- CoAl (space group Pm-3m, cubic), substrate-free layer, 1.27 nm thick, parallel to the (100) plane, 9-layer slab, Al-terminated on both sides: RPBE on rescaled PBEsol geometries (remark: this method missed its lab check on elements' work functions) workfunction ϕ 3.54 eV
- Mo3Al (space group Pm-3n, cubic), freestanding [111]-oriented nanowire, 0.42 nm in diameter,, 8-atom Al2Mo6 repeat unit: RPBE on rescaled r2SCAN geometries (remark: this method missed its lab check on elements' work functions; partly reconstructed from the ideal cut) workfunction ϕ 3.71 eV
- adlayer of dmpd on Ru(10-11), 1.59 nm² cell, dmpd: 2,4-dimethylpentadienyl: rev-vdW-DF2 (remark: a forced packing, past saturation) work function at a coverage of 3.2 per nm² 3.67 eV, Bader net charge per adsorbed species (mean) at 3.2/nm² -0.53 e, work function at a coverage of 3.8 per nm² 3.50 eV, Bader net charge per adsorbed species (mean) at 3.8/nm² -0.54 e
- Br-covered Ir(111) at a coverage of 15.7 Br atoms/nm², starting from the clean surface, surface area of 0.76 nm² per cell: rev-vdW-DF2//r2SCAN+rVV10 (remark: a rebuilt layer, which a real surface needn't reach; r2SCAN+rVV10 missed its lab check on level shifts) electronic work function 6.48 eV, change in work function from the unmodified surface 0.71 eV
- Cl-covered Pt(110) at a coverage of 18.4 Cl atoms/nm², starting from the clean surface, surface area of 0.87 nm² per cell: r2SCAN+rVV10 (remark: a rebuilt layer, which a real surface needn't reach; its electronic state is in doubt; r2SCAN+rVV10's magnetism here may be an artefact; this method missed its lab check on level shifts) electronic work function 5.19 eV, change in work function from the unmodified surface -0.15 eV
- initially bare Cu(111), after adsorbing 9.1 F per nm², 0.66 nm² cell: r2SCAN+rVV10 (remark: this method missed its lab check on level shifts) electronic work function 6.84 eV, change in work function from the unmodified surface 1.90 eV
- Nb (space group Im-3m), free-standing 1.09 nm diameter [110] nanowire, 24 atoms per repeat: RPBE on rescaled r2SCAN geometries (remark: this method missed its lab check on elements' work functions) workfunction ϕ 3.44 eV
- adsorbed NH2 on the Ni/Si-terminated (111) surface of NiSi, in-plane cell area 1.16 nm²: rev-vdW-DF2 (remark: the surface itself rearranges) work function at a coverage of 12.1 per nm² 2.73 eV, Bader net charge per adsorbed species (mean) at 12.1/nm² -0.75 e
- epitaxial Mo strained to the in-plane lattice of Rh(111), 1 ML thick: r2SCAN+rVV10 (remark: the slab's magnetism may be an artefact) electronic work function (EWF) 5.45 eV, shortest distance between the first layer and substrate Rh atoms 2.63 Å, mean Bader charge per first-layer atom 0.28 e, layer-resolved Hirshfeld spin moment per atom of the top layer, absolute value 0.00 μB, surface-layer d-band centre with respect to the Fermi level -0.15 eV
- adlayer of CO on the Si termination of CoSi2(111), in-plane cell area 1.12 nm²: rev-vdW-DF2 work function at a coverage of 12.6 per nm² 5.56 eV, Bader net charge per adsorbed species (mean) at 12.6/nm² -0.49 e
- RuAl (space group Pm-3m, cubic), substrate-free layer, 0.45 nm thick, parallel to the (100) plane, 3-layer slab, Al-terminated on both sides: DFT (r2SCAN) (remark: this method missed its lab check on elements' work functions; magnetic here, unlike the bulk, perhaps spuriously) workfunction ϕ 3.64 eV
- an adlayer of OH on Si-terminated TiSi(210) (axes b < c < a), 0.97 nm² cell: rev-vdW-DF2 work function at a coverage of 1.0 per nm² 4.48 eV, Bader net charge per adsorbed species (mean) at 1.0/nm² -0.55 e, work function at a coverage of 4.1 per nm² 3.85 eV, Bader net charge per adsorbed species (mean) at 4.1/nm² -0.76 e, work function at a coverage of 6.2 per nm² 4.02 eV, Bader net charge per adsorbed species (mean) at 6.2/nm² -0.69 e